formula; symmetry; theory; formation energy [eV/atom]
CuCo2FeO5; Cmcm, No. 63; r2SCAN+U; -1.09
CuWF8; P63/mmc, No. 194; r2SCAN+rVV10; -2.34
HfFe3Ag2As4; P21/m, No. 11; r2SCAN+rVV10; -0.20
CaLa3Mg5; P4/nmm; r2SCAN meta-GGA; -0.12